First-principles data

* Bi2STeI2 (space group Pm), isolated sheet, 1 layer: TASK (remark: doubtful) E_vac − E_VBM 6.45 eV
* Sc5Au4In (space group P4/mmm), (101) surface, 9.9 Å film: DFT (LDA) vacuum work function 3.94 eV
* Ni2AlO4 (space group I41/amd): DFT-PBEsol density of states within about 0.4 eV of the Fermi energy 0.532 states/eV per atom, spin polarization near the Fermi level 77.53 %, maximum atom-resolved spin moment 1.187 μB
* CdZn3S3Te (space group R3m), neutral interstitial zinc (Zn_i), 32-atom cell: DFT-PBEsol calculated largest energy gap near the Fermi level 1.632 eV, calculated occupied-unoccupied gap 1.632 eV